At the r²SCAN molecular dynamics level, the recoil ejection of GaCl from the surface of reconstructed OH-terminated amorphous InGaZnO4 after substitution of OH by Cl at an areal density of 5.2 nm⁻² (kick along the outward normal to the group GaCl as a whole with ligands that it shared with its neighbours, which has 3 Ga-O and 1 Cl-In bonds to the surface and whose Ga lies 3.27 Å below the highest atom, 1.16 nm² cell at 0 K, one trajectory after a recoil of 15.49 eV) (remark: a learned potential made the glass) shows an out-of-plane translational kinetic energy of the GaCl group at time 97.3 fs of 3.24 eV, an out-of-plane translational kinetic energy of the GaCl group at time 119.8 fs of 2.42 eV, an out-of-plane translational kinetic energy of the GaCl group at time 145.3 fs of 1.97 eV, an out-of-plane translational kinetic energy of the GaCl group at time 172.3 fs of 1.82 eV and an out-of-plane translational kinetic energy of the GaCl group at time 199.3 fs of 1.78 eV.